Q: What does DFT-r2SCAN give for Hf3Rh2Cu [P4/mmm, No. 123]?
A: The reflectance at 450 nm is 32 %, the reflectance at 550 nm is 50 %, the reflectance at 633 nm is 59 % and the reflectance at 650 nm is 61 %.

Task: estimate the DFT-r2SCAN result for Mg3AuAl3Si2 [P-62m].
Answer: reflectance at 450 nm 60 %, reflectance at 550 nm 57 %, reflectance at 633 nm 63 % and reflectance at 650 nm 62 %

Q: What does DFT-r2SCAN give for LiAcSi [P6_3/mmc, No. 194]?
A: The reflectance at 450 nm is 34 %, the reflectance at 550 nm is 42 %, the reflectance at 633 nm is 49 % and the reflectance at 650 nm is 48 %.

Task: estimate the DFT-r2SCAN result for Ca2Pd6GeB [R-3m, No. 166].
Answer: reflectance at 450 nm 52 %, reflectance at 550 nm 58 %, reflectance at 633 nm 53 % and reflectance at 650 nm 51 %